Simulation summary

Crystal & Case & Method & Remark & Result \\
\hline
polar o-phase (Pca21) Hf$_{0.5}$Zr$_{0.5}$O$_2$ (110) film with 8 layers of metal ions and vacuum on both sides & polar along c, Hf and Zr ordered in alternate layers, after adsorption of 3 H$_2$O on each face of the 37 Å² cell & r2SCAN+rVV10 & not checked against measurements & mean nearest-neighbor cation–anion distance in cation layer 1 from the surface (two-face average) 2.134 Å; mean nearest-neighbor cation–anion distance in cation layer 2 from the surface (two-face average) 2.131 Å; mean nearest-neighbor cation–anion distance in cation layer 3 from the surface (two-face average) 2.138 Å; mean nearest-neighbor cation–anion distance in cation layer 4 from the surface (two-face average) 2.137 Å \\
polar o-phase (Pca21) HfO$_2$ (111) film with 8 layers of metal ions and vacuum on both sides & polar c axis, optimized in-plane lattice constants, as-cut surface areas used, unpassivated & r2SCAN+rVV10 & not checked against measurements & average nearest-neighbour bond length in cation plane 1 starting from the polarisation's positive face 2.105 Å; average nearest-neighbour bond length in cation plane 2 starting from the polarisation's positive face 2.118 Å; average nearest-neighbour bond length in cation plane 3 starting from the polarisation's positive face 2.120 Å; average nearest-neighbour bond length in cation plane 4 starting from the polarisation's positive face 2.119 Å; average nearest-neighbour bond length in cation plane 5 starting from the polarisation's positive face 2.119 Å; average nearest-neighbour bond length in cation plane 6 starting from the polarisation's positive face 2.118 Å \\
freestanding (001)-oriented tetragonal ZrO$_2$ (P42/nmc) thin film with a thickness of 6 cation layers & indexing cell 3.6 Å × 3.6 Å × 5.2 Å, HF uptake of 2 per 26 Å² per side & r2SCAN+rVV10 & not checked against measurements; it may have no barrier to the lower form; only metastable & mean nearest-neighbor cation–anion distance in cation layer 1 from the surface (two-face average) 2.122 Å; mean nearest-neighbor cation–anion distance in cation layer 2 from the surface (two-face average) 2.162 Å; mean nearest-neighbor cation–anion distance in cation layer 3 from the surface (two-face average) 2.171 Å \\